DFT results

Calculations on the reaction SiH2Cl* → SiHCl* + H* (decomposition of an adsorbed fragment; the group's H moves to a surface Si atom that is three or more bonds from its site, and its Si atom bonds to a surface Si atom that is two bonds from its site) at the two atoms of one dimer (Si-SiH2Cl and Si-Cl) on otherwise clean (2×1)-Si(001) with a lone C atom right below the active site (2.36 nm² supercell) with r²SCAN+rVV10 (remark: not checked against measurements; other bonds change too) yield a net energy change on reaction, ΔE of -1.17 eV.
Calculations on the reaction Ni(CH2CHCH2)* → Ni* + CH2CHCH2* on Ni-terminated δ-Ni2Si(100) (axes b < a < c) with optB88-vdW//rev-vdW-DF2 (remark: this method puts whole depositions too far uphill) yield a ΔE_rxn (species adsorbed separately) of -0.09 eV.
With r²SCAN+rVV10//rev-vdW-DF2, we obtain for Ru(dmbd)(CO)3 adsorbed on Ru(0001) precovered with 7.5 O per nm² (1.59 nm² cell, dmbd: 2,3-dimethylbutadiene) (remark: the same calculation in rev-vdW-DF2 missed its lab check on clean surfaces; an adsorbed state may be short-lived; a ligand is bound by another atom than usual) a ΔE_ads relative to the clean surface (positive = weaker adsorption) of 1.41 eV.
Calculations on the reaction HfCpCl3 → Hf(C5H5)Cl2* + Cl* (with one of the surface's OH pulled off it and onto the Hf in the product's settled form; HfCpCl3 = trichloro(cyclopentadienyl)hafnium) on amorphous Al2O3 with 7.2 OH per 100 Å² of surface (surface cell area 1.11 nm²) with ωB97M-V//r²SCAN+rVV10 (remark: r2SCAN+rVV10 missed its lab check on barriers; one patch of a glass that a learned potential made; other bonds change too; the saddle may be that of another motion; the slab has a lower form) yield an apparent barrier (transition state vs. separated reactants) of -1.12 eV.
With r²SCAN+rVV10, we obtain for t-ZrO2:Ga (P42/nmc) with 6.25% Ga on the cation sublattice and 1.56% charge-compensating V_O on the O sublattice (polar-phase (111) in-plane lattice, ε∥ = -3%, this phase in its lowest-energy epitaxial orientation, single quasirandom Zr30Ga2O63 supercell) (remark: this method missed its lab check; the tetragonal cell is distorted, and is tetragonal only on average) a mean strain-clamped static permittivity, electronic plus ionic of 32.0, a static κ normal to the film at fixed strain, fourfold axis about 55° off the film normal of 37.7, a minimum principal value of the static relative permittivity tensor at fixed strain of 18.5, an intermediate principal clamped static permittivity ε^S of 32.1 and an ε_max^S (static, largest principal value) of 45.4.
Calculations on a surface Hf atom (bonded to 6 O, and to N of the adsorbate; 0.9 Å below the adsorbate-free surface's top heavy atom) beside reacted SiH2(NHtBu)2 (split into C4H12NSi (on Hf and O) and C4H10N (on Hf)) on bare (-111) surface of monoclinic HfO2 (adsorption density 0.76 nm⁻²) with HSE06 ΔSCF on r²SCAN+rVV10 geometries (remark: its lab check passed, but had no case like this; other products may be lower; less sure for a transition metal in a compound) yield a Hf 4f7/2 relative binding energy (substrate line set to zero) of 0.31 eV.
With r²SCAN+rVV10, we obtain for zinc- and silicon-codoped wurtzite GaN, with 4.17% and 4.17% of cation sites occupied, respectively (cell and ions relaxed to zero stress, single Ga44Zn2Si2N48 SQS cell) (remark: this method missed its lab check) a high-frequency dielectric constant perpendicular to the c axis of 5.35 and an ion-clamped dielectric constant parallel to c of 5.52.
With RPBE//rev-vdW-DF2, we obtain for an adlayer of dmap on Al-terminated θ-CuAl2(001) (1.46 nm² cell, dmap: 1-dimethylamino-2-propoxide) (remark: not checked against measurements) an average formation energy per adsorbate at a coverage of 0.7 nm⁻², relative to gas-phase CH4, H2O, NH3 and H2 of 4.50 eV, an average formation energy per adsorbate at a coverage of 1.4 nm⁻², relative to gas-phase CH4, H2O, NH3 and H2 of 4.71 eV, an average formation energy per adsorbate at a coverage of 2.1 nm⁻², relative to gas-phase CH4, H2O, NH3 and H2 of 4.97 eV, an average formation energy per adsorbate at a coverage of 2.7 nm⁻², relative to gas-phase CH4, H2O, NH3 and H2 of 5.15 eV, an average formation energy per adsorbate at a coverage of 3.4 nm⁻², relative to gas-phase CH4, H2O, NH3 and H2 of 5.44 eV and an average formation energy per adsorbate at a coverage of 4.1 nm⁻², relative to gas-phase CH4, H2O, NH3 and H2 of 5.60 eV.
Calculations on the reaction C2H6* → C2H5* + H* on Si-terminated IrSi(011) (axes b < a < c) with rev-vdW-DF2 (remark: not checked against measurements) yield a ΔE_rxn (species adsorbed separately) of -0.45 eV.
With r²SCAN+rVV10//rev-vdW-DF2, we obtain for the reaction Mo(N(CH3)2)4* → Mo(N(CH3)2)3* + N(CH3)2* on Mo/N-terminated β-Mo2N(001) (remark: this method puts whole depositions too far uphill; may include the slab's own magnetism) a ΔE_rxn (species adsorbed separately) of -1.14 eV.
Calculations on an m-ZrO2 (011) slab in vacuum (P21/c, 8 cation layers) (bare surfaces) with r²SCAN+rVV10 (remark: this method missed its lab check) yield a relative change in interlayer spacing from the bulk value for cation layers 1 and 2 (layer 1 at the surface, mean of the two faces) of -17.1 %, a relative change in interlayer spacing from the bulk value for cation layers 2 and 3 (layer 1 at the surface, mean of the two faces) of 5.9 %, a relative change in interlayer spacing from the bulk value for cation layers 3 and 4 (layer 1 at the surface, mean of the two faces) of -3.6 % and a relative change in interlayer spacing from the bulk value for cation layers 4 and 5 (layer 1 at the surface, mean of the two faces) of 1.8 %.
Calculations on aniline adsorbed on amorphous SiO2 with 4.1 F per nm² (molecularly adsorbed at 0.69 per nm²) with rev-vdW-DF2//r²SCAN+rVV10 (remark: not checked against measurements; one small patch, and a learned potential made the glass; the surface is metastable, as it has a lower form) yield a binding energy to the surface (negative if bound) of -0.59 eV.